Simulation summary

FeCo₇ in P6̄m2 by PBEsol -> electrical resistivity due to phonon scattering at room temperature along the least resistive direction 3.70 μΩ-cm, mean spin polarization of the phonon-limited electrical conductivity 91 %, magnitude of the average transport spin polarization (electron–phonon scattering only) 91 %, largest phonon-limited transport spin polarisation along any direction 93 %
Ti4Sn5O18 in P321 by r²SCAN -> mass density 5.91 g/cm^3, decomposition energy (negative if stable) 67 meV/atom, energy of cohesion 5.64 eV per atom
In₂AlO₂ in P3̄m1 by r²SCAN -> mass density 6.38 g/cm^3, decomposition energy (negative if stable) 125 meV/atom, energy of cohesion 4.65 eV per atom, density of states at the Fermi level 0.17 per eV per atom
RbCuTeSe₃ in P2₁2₁2₁ by r²SCAN -> magnetic moment 0.00 μB/atom
Mo3Re2C4 in R3m by r²SCAN -> atomic volume 10.8 Å³ per atom
cubic BAs in F-43m by the Wannier-Mott model (on r²SCAN's masses and permittivity) (remark: by the Wannier-Mott model) -> calculated exciton binding energy included in the optical gap 0.02 eV
Pb₂Lu₂O₅ in P4̄m2 by HSE06 -> calculated electronic band gap 2.73 eV
Sc₃ZrCoRh₃SbTe₃ in Cm, gap: HSE06, wavelength: 450, period: 100, width: 30, height: 150 by r²SCAN with the gap of HSE06, with independent particles -> thin-film refractive index (n) at λ = 450 nm 4.36, Im(ñ) of the film at 450 nm 1.96
Ca₄MgNi in F4̄3m by r²SCAN -> formation energy from the elements -0.04 eV per atom
Ag2ZnSnS4 in I-42m by r²SCAN+rVV10 -> formation energy from the elements -0.47 eV per atom
In₂Si₂O₇ in P2₁/c, wavelength: 248, thickness: 2000, diameter: 80, bias: 5, gap: HSE06, bands: semilocal by AMSET (on r²SCAN's bands) -> μ_n (photodiode) 65.5 cm2/V·s, hole mobility in the photodiode 1.6 cm2/V·s
BeCO₃ in R3̄c by r²SCAN -> mass density 3.21 g/cm^3, decomposition energy (negative if stable) 272 meV/atom, energy of cohesion 5.78 eV per atom
LiAgAl₂S₄(100) slab in I4̄ by r²SCAN+rVV10 -> surface formation energy 0.90 J m⁻²
AgScSe₂(211) slab in I4₁/amd by r²SCAN (remark: perhaps lowered by a distortion) -> surface formation energy 0.41 J m⁻²
CuTaO₃ in C2/m, temperature: 300 by HSE06 -> largest principal value of the lattice thermal conductivity tensor at room temperature (HSE06, phonon BTE) 6.97 W/mK, isotopically pure mean κ_L at room temperature (HSE06, BTE) 4.36 W/mK, fractional four-phonon scattering rate Γ_4/Γ_tot of heat-carrying phonons at room temperature from the HSE06 Boltzmann transport equation (BTE) 10.0 %, Λ_50 at room temperature (phonon BTE, HSE06) 63.2 nm
AlGeO3 in P-31m, temperature: 300, mass of: Al, mass: 52.0 by Boltzmann equation in the hybrid HSE06, with Al's mass set to 52 -> κ_C/(κ_P + κ_C) at room temperature (phonon BTE, HSE06, mass substitution on one element) 1.37 %, relative contribution of four-phonon processes to the scattering of heat-carrying modes at room temperature, from the HSE06 Boltzmann transport equation with the atomic mass of one element modified 1.8 %, phonon mean free path at 50% cumulative lattice thermal conductivity at room temperature (BTE, HSE06, one element's mass changed) 227.3 nm, κ_L along a at room temperature (HSE06 BTE, one element's mass changed) 46.27 W/mK, κ_ph,b (300 K, HSE06 BTE, modified mass for one atomic species) 46.27 W/mK, c-axis κ_L at room temperature (HSE06, phonon BTE, one element's mass modified) 29.21 W/mK
Ti₄SiP₃ in P6̄m2 by PBEsol -> mass density 4.25 g/cm^3, decomposition energy (negative if stable) 85 meV/atom, density of states at the Fermi level 0.76 per eV per atom
Cu2Ta2TeSe3 in P3m1 by r²SCAN -> formation energy from the elements -0.48 eV per atom
InGa₃As₄ in P4̄3m by HSE06 -> calculated electronic band gap 0.92 eV; vs expt.: In0.25Ga0.75As (alloy, F-43m): band gap 1.18 eV (film, strained on GaAs, optical measurement)
CrNiAl2 in P4/mmm by r²SCAN -> highest magnetic moment on any atom 3.19 μ_B, magnetisation μ_0M 0.00 T, spin polarization ratio at the Fermi energy (absolute value) 0.00 %, energy of the lowest non-ferromagnetic order relative to the ferromagnetic state -242 meV per magnetic atom
LiMg₂SbP in Cmcm by rev-vdW-DF2 -> magnetic moment 0.00 μB/atom
MnV₅O₁₂ in P1 by r²SCAN+U -> magnetic moment 0.44 μB/atom
MnCo₂Ni in Fm3̄m by r²SCAN -> shear modulus 82 GPa, Young's modulus (Y) 213 GPa
K₂Cu₃(SeO₃)₄ in P1̄ by r²SCAN+U -> bulk modulus 23 GPa
CaNb₂O₆ in C2/m by r²SCAN+U, of the electrons alone, at long wavelengths -> refractive index n 1.990, optical birefringence 0.194; vs expt.: CaNb2O6 (fersmite, Pbcn): refractive index 2.07 (single crystal, least principal value)
Ba6SrYb2Al6O18 in R-3m by r²SCAN -> formation energy from the elements -3.18 eV per atom
ZrP in Fm3̄m by G0W0 from r²SCAN -> G0W0 quasiparticle lifetime of electrons 2 eV above the Fermi level 5.7 fs, G0W0 electron inelastic scattering length at 2 eV 3.4 nm, G0W0 electron inelastic scattering length at 5 eV 1.3 nm, inelastic lifetime τ of 2 eV holes in the G0W0 approximation 12.1 fs, inelastic mean free path (IMFP) of 2 eV holes from G₀W₀ 8.6 nm
ZnGa2GeAs4 in I-42m by r²SCAN+rVV10 -> formation energy from the elements -0.33 eV per atom
Mg₂HgZnTe₄(110) slab in I4̄ by r²SCAN+rVV10 -> surface formation energy 0.40 J m⁻²
LaO in Fm3̄m by PBEsol -> atomic volume 16.5 Å³ per atom
CdAl₃₀SiSb₃₂ in P4̄2m by r²SCAN+rVV10 -> atomic volume 29.3 Å³ per atom
HfZrN₂ in P4/mmm, spin-orbit: if heavy by Eliashberg theory (on r²SCAN's linear response, with PBEsol's spin-orbit correction) -> r2SCAN superconducting coherence length in the clean limit, including any spin-orbit correction 57 nm, relative width of the superconducting gap distribution on the Fermi surface in r2SCAN, with any spin-orbit coupling correction 47 %, λ_ep⟨(ħω)²⟩ in r²SCAN, including any correction for spin–orbit coupling 1201 meV²